DFT results

rhombohedral CoRh (space group R-3m) by PW91 (remark: not the ground state) => total magnetic moment per atom 0.95 μB/atom
tetragonal MnCuF6 (space group P4_2nm) by PBE+U => total magnetic moment per atom 0.25 μB/atom
cubic Co2Mo (space group Fd-3m), +0.75% axial strain in the [001] direction by LDA => total magnetic moment per atom 0.00 μB/atom
orthorhombic Cr2OSCl2 (space group Pmm2) by HSEsol => total magnetic moment per atom 1.00 μB/atom
hexagonal Co2Mg (space group P6_3/mmc), ferromagnetic configuration by PBE => total magnetic moment per atom 0.75 μB/atom
spinel nickel indium sulfide by PBEsol => total magnetic moment per atom 0.19 μB/atom
monoclinic Ga3GdO6 (space group Cm), cell parameters taken from InGa3O6 by PBEsol => total magnetic moment per atom 0.70 μB/atom
tetragonal Fe3SSe2 (space group P4/nmm), (001) biaxial strain, ε = +0.8% by LDA => total magnetic moment per atom 0.00 μB/atom
orthorhombic lead iron tantalate (Pb2FeTaO6) (space group Pmm2) by PBEsol (remark: not the ground state) => total magnetic moment per atom 0.43 μB/atom
HfVTiO6 (space group P3m1), at 5 GPa by r2SCAN => total magnetic moment per atom 0.11 μB/atom
orthorhombic ReW2TaSe8 (space group Pmm2), -1.6% axial strain in the [001] direction by PBE => total magnetic moment per atom 0.00 μB/atom
cubic Al2NiTi (space group Fm-3m), pressure: 4.5 GPa by RPBE (remark: doubtful) => total magnetic moment per atom 0.32 μB/atom
NaV2S4 (space group P2/m) by PBEsol => total magnetic moment per atom 0.00 μB/atom
trigonal Re2CoRbO8 (space group P-3m1) by PBE+U => total magnetic moment per atom 0.00 μB/atom
cubic MnNi2Ge (space group Fm-3m), cell parameters taken from Ni2MnSn by r2SCAN => total magnetic moment per atom 1.16 μB/atom
monoclinic MnCdSe2 (space group C2/m), (010) biaxial strain, ε = +1% by LAK => total magnetic moment per atom 0.00 μB/atom